Computed values

compound & space group & system & method & non-dissociative H$_{2}$O adsorption energy for structures optimised and evaluated with a machine-learning interatomic potential [eV] \\
\hline
scandium hafnium nitride Sc$_{5}$Hf$_{6}$N$_{12}$ & P-3m1 & (0001) facet & PET-MAD & -0.45 \\
yttrium germanide Y$_{2}$Ge$_{5}$ & Pmmn & (112) facet & PET-MAD & -1.07 \\